tetragonal barium dioxide by r2SCAN → formation energy -2.09 eV per atom [lab value: formation enthalpy = -629.7 kJ/mol, or -2.175 eV/atom (298 K)]
Co$_{4}$YB [P6/mmm] by PBEsol → formation energy -0.32 eV per atom
MnOs [P-6m2] by r2SCAN → formation energy 0.01 eV per atom
Sr9Ag2Zn4O14 [C2/m] by HSE06 → formation energy -2.15 eV per atom